Calculated properties

Fe6Co2Al [R-3] (double counting: fixed, bands: r2scan, kelvin: 600) was studied in r2SCAN+DMFT at 600 K with a fixed double counting, where its share of the density of states projected onto magnetic ions at the poorer gap edge in dynamical mean-field theory (0 if there is no gap or a wide band sets it) equals 0.00 % and its DMFT average long-lived local moment per Fe atom equals 1.80 μ_B.
AgMnSbO4F2 [P21/c] was studied in r2SCAN+U+rVV10, where its cell volume per atom equals 12.1 Å^3/atom.